Compound; Space group; Method; Result
ordered Ba0.5Sr0.5Te; P4/mmm; r2SCAN+rVV10; "Ba phonon band center 90 cm^-1; Sr phonon band center 93 cm^-1; Te phonon band center 85 cm^-1"
Sr6Ru3O14; P3; r2SCAN; "Sr phonon band center 135 cm^-1; Ru phonon band center 223 cm^-1; O phonon band center 380 cm^-1"
Y2CrVO8; F222; r2SCAN+U; "Y phonon band center 181 cm^-1; Cr phonon band center 401 cm^-1; V phonon band center 431 cm^-1; O phonon band center 429 cm^-1"
Na4Ag2AsP; Amm2; r2SCAN; "Na phonon band center 139 cm^-1; Ag phonon band center 103 cm^-1; As phonon band center 135 cm^-1; P phonon band center 215 cm^-1"
SmCdGa; P-62m; r2SCAN; "Sm phonon band center 100 cm^-1; Cd phonon band center 99 cm^-1; Ga phonon band center 142 cm^-1"
InCr2VO6; R3; r2SCAN+U; "In phonon band center 175 cm^-1; Cr phonon band center 311 cm^-1; V phonon band center 286 cm^-1; O phonon band center 461 cm^-1"
Bi4Ir2O11; P-1; r2SCAN; "mean phonon frequency 310 cm^-1; Debye temperature from the mean phonon frequency 595 K; maximum phonon gap 48 cm^-1; zero-point energy correction 57.7 meV/atom; specific isochoric heat capacity cv at T = 298 K 0.244 J/(g K)"
PbSeO3; P21/m; r2SCAN+rVV10; "Pb phonon band center 67 cm^-1; Se phonon band center 251 cm^-1; O phonon band center 384 cm^-1"
NaVSe2; R-3m; r2SCAN; "Na phonon band center 154 cm^-1; V phonon band center 177 cm^-1; Se phonon band center 138 cm^-1"
Zr2Pt2AlSb; I-42d; r2SCAN; "Zr phonon band center 188 cm^-1; Pt phonon band center 118 cm^-1; Al phonon band center 269 cm^-1; Sb phonon band center 145 cm^-1"
CdBeO2; I-42d; r2SCAN; "Cd phonon band center 128 cm^-1; Be phonon band center 634 cm^-1; O phonon band center 463 cm^-1"
Y4C7; P21/c; r2SCAN; "mean phonon frequency 451 cm^-1; Debye temperature from the mean phonon frequency 866 K; maximum phonon gap 503 cm^-1; zero-point energy correction 83.9 meV/atom; specific isochoric heat capacity cv at T = 298 K 0.448 J/(g K)"
Bi2FeAlO6; R3; r2SCAN+U; "Bi phonon band center 99 cm^-1; Fe phonon band center 252 cm^-1; Al phonon band center 389 cm^-1; O phonon band center 404 cm^-1"
CuAlTeSe; I212121; r2SCAN; "Cu phonon band center 115 cm^-1; Al phonon band center 293 cm^-1; Te phonon band center 121 cm^-1; Se phonon band center 151 cm^-1"
Ba2ScGaSe5; Cmc21; r2SCAN+rVV10; "Ba phonon band center 89 cm^-1; Sc phonon band center 194 cm^-1; Ga phonon band center 168 cm^-1; Se phonon band center 133 cm^-1"
Na2CuAs; Cmcm; r2SCAN; "Na phonon band center 148 cm^-1; Cu phonon band center 136 cm^-1; As phonon band center 146 cm^-1"
Cs2KMoF6; Fm-3m; r2SCAN+U; "Cs phonon band center 56 cm^-1; K phonon band center 166 cm^-1; Mo phonon band center 231 cm^-1; F phonon band center 234 cm^-1"
PdSeO4; C2/c; r2SCAN; "Pd phonon band center 186 cm^-1; Se phonon band center 325 cm^-1; O phonon band center 457 cm^-1"
perovskite CaTcO3; -; r2SCAN; "Ca phonon band center 210 cm^-1; Tc phonon band center 250 cm^-1; O phonon band center 423 cm^-1"
Ce2Ac2O7; Fd-3m; r2SCAN; "Ce phonon band center 165 cm^-1; Ac phonon band center 98 cm^-1; O phonon band center 331 cm^-1"
Y2MgVO6; P21/c; r2SCAN+U; "Y phonon band center 178 cm^-1; Mg phonon band center 357 cm^-1; V phonon band center 325 cm^-1; O phonon band center 428 cm^-1"
BaSrMgS3; Pnma; r2SCAN+rVV10; "Ba phonon band center 92 cm^-1; Sr phonon band center 109 cm^-1; Mg phonon band center 280 cm^-1; S phonon band center 207 cm^-1"
MgO2; Pa-3; r2SCAN; "Mg phonon band center 343 cm^-1; O phonon band center 466 cm^-1"
MgMn2WO6; P21/c; r2SCAN+U; "Mg phonon band center 325 cm^-1; Mn phonon band center 171 cm^-1; W phonon band center 183 cm^-1; O phonon band center 433 cm^-1"
Sr3DyRhO6; R-3c; r2SCAN; "Sr phonon band center 145 cm^-1; Dy phonon band center 155 cm^-1; Rh phonon band center 251 cm^-1; O phonon band center 389 cm^-1"
Ca(VO)2(PO4)2; Fdd2; r2SCAN+U; "Ca phonon band center 179 cm^-1; V phonon band center 323 cm^-1; P phonon band center 644 cm^-1; O phonon band center 508 cm^-1"
AgAlSnSe4; I-4; r2SCAN+rVV10; "Ag phonon band center 76 cm^-1; Al phonon band center 306 cm^-1; Sn phonon band center 143 cm^-1; Se phonon band center 144 cm^-1"
Sc4GeTe3; Cmmm; r2SCAN; "Sc phonon band center 173 cm^-1; Ge phonon band center 168 cm^-1; Te phonon band center 109 cm^-1"
Ba(NH3)2Br2; R-3m; r2SCAN+rVV10; "Ba phonon band center 77 cm^-1; N phonon band center 484 cm^-1; H phonon band center 1681 cm^-1; Br phonon band center 88 cm^-1"
CsAuF6; R-3; r2SCAN; "Cs phonon band center 58 cm^-1; Au phonon band center 189 cm^-1; F phonon band center 310 cm^-1"
strontium diazenide (SrN2); I4/mmm; r2SCAN; "Sr phonon band center 129 cm^-1; N phonon band center 459 cm^-1"
BaSrMnO4; I4mm; r2SCAN+U; "Ba phonon band center 127 cm^-1; Sr phonon band center 141 cm^-1; Mn phonon band center 301 cm^-1; O phonon band center 371 cm^-1"